Computed values

| crystal | case | functional | remark | result |
|---|---|---|---|---|
| interstitial F in the Al(111) subsurface | 2.0 F atoms/nm², most stable site up to 2.15 Å deep | r²SCAN+rVV10 on rescaled rev-vdW-DF2 geometries | the same calculation in rev-vdW-DF2 missed its lab check on pure metals; reference state: has an imaginary mode, so a lower structure may lie near | energy referenced to fluorine adsorbed on the surface 1.68 eV |
| a-InGaZnO (In:Ga:Zn = 3:1:2) | nearest metal to an H on metal at an O vacancy holding two H (charge 0) | r2SCAN | such values missed their lab check, which had only other elements; a learned potential made the glass; some sites include a lasting rearrangement of the glass | ¹¹⁵In C_Q magnitude (mean of 5 In sites) 189 MHz; unsigned quadrupolar coupling C_Q of the ¹¹⁵In nucleus, lowest value among 5 sites where the species is In 103 MHz; maximum magnitude of the ¹¹⁵In quadrupolar coupling constant C_Q over 5 In sites 283 MHz; SD (1σ) of abs(C_Q) for ¹¹⁵In over 5 In sites 69 MHz |